Simulation summary

clean NiAl(110) slab, surface Ni atom (bonded to H, 6 Al and 4 Ni, and to Si of the adsorbate; 0.1 Å above the adsorbate-free surface's top heavy atom; one of 2 alike) beside intact adsorbed SiH3Cl, surface coverage 1.08 nm⁻²; r2SCAN+rVV10 (remark: partly dissociated, with a bond stretched by over 18%; at best metastable, as a reacted form is lower); Ni-H bond distance: 1.53 Å; min. Ni-Al bond distance: 2.51 Å; longest Ni–Al bond length: 2.57 Å; Ni-Ni bond length (min): 2.80 Å; longest Ni–Ni bond length: 2.96 Å; Ni–Si bond length to the adsorbate: 2.27 Å
bare NiSi(010), in the setting Pnma, whose b is the shortest axis, surface Ni atom (bonded to H and 4 Si; 0.1 Å above the adsorbate-free surface's top heavy atom; one of 2 alike) beside reacted SiH(NMe2)3 (split into C6H18N3Si (on Si) and H (on Ni)), coverage 0.89 per nm²; r2SCAN+rVV10 (remark: the thin slab distorts; the surface is metastable, as it has a lower form; other products may be lower); Ni-H bond distance: 1.65 Å; min. Ni-Si bond distance: 2.21 Å; longest Ni–Si bond length: 2.33 Å